Calculated properties

Calculations on a 2D form of InTe (P-6m2) (1L) with PBE+D3(BJ) yield a formation energy of -0.19 eV per atom. Calculations on ZrVNi4 (C2/m) with DFT-PBEsol yield a formation energy of -0.30 eV per atom. Calculations on NiPd (R-3m) with PET-OMat-S (machine-learned potential) yield a formation energy of 0.05 eV per atom. With DFT-PBE, we obtain for Zn4CdS4Se (Cm) a formation energy of -0.76 eV per atom. With PBEsol+D3, we obtain for Sn3Se2S4 (P-1) (remark: doubtful: it includes the strain energy of another functional's geometry) a formation energy of -0.52 eV per atom. With MACE-MPA-0 (machine-learned potential), we obtain for HfMoCN (P3m1) a formation energy of -0.58 eV per atom. Calculations on Mg5HgSTe5 (Cm) with MACE-MPA-0 (machine-learned potential) yield a formation energy of -0.84 eV per atom. With r2SCAN+D3(BJ)-ATM, we obtain for BiIr2NbS8 (Pmn21) (remark: doubtful: it includes the strain energy of another functional's geometry) a formation energy of -0.66 eV per atom.